DFT results

formula & symmetry & system & theory & remark & result \\
\hline
CuO2 & Fd-3m, #227 & - & PBE+U & - & density of states within about 0.4 eV of the Fermi level 0.745 states/eV per atom; spin polarisation near the Fermi level 79.53 %; largest spin moment on one atom 0.542 μB \\
HfW3C2 & P63/mmc & -1% biaxial strain in the (0001) plane & DFT (PBEsol) & - & density of states within about 0.4 eV of the Fermi level 0.695 states/eV per atom; energy relative to the unstrained cell 3.563 meV/atom; mean in-plane stress, positive in tension -4.313 GPa \\
Mo4WTaP6 & Pmm2, #25 & +1.6% equibiaxial strain in (010), other strain components zero & DFT (PBEsol) & - & density of states within about 0.4 eV of the Fermi level 0.430 states/eV per atom; energy relative to the unstrained cell 10.61 meV/atom; mean in-plane stress, positive in tension 7.264 GPa \\
Al7Pt3MoW & P312, #149 & - & DFT (r2SCAN) & - & density of states within about 0.4 eV of the Fermi level 0.406 states/eV per atom \\
WNb2TaC2 & P3m1, #156 & -3% equibiaxial strain in (0001), other strain components zero & vdW-DF & - & density of states within about 0.4 eV of the Fermi level 0.387 states/eV per atom \\
spinel CoNi2S4 & Fd-3m & at 8 GPa & DFT (r2SCAN) & - & density of states within about 0.4 eV of the Fermi level 0.425 states/eV per atom \\
WHf3O8 & P-4m2, #115 & - & DFT (PBEsol) & - & density of states within about 0.4 eV of the Fermi level 0.319 states/eV per atom \\
ZrSi5C2Ge4 & Cm, #8 & - & DFT (r2SCAN) & doubtful & density of states within about 0.4 eV of the Fermi level 0.068 states/eV per atom \\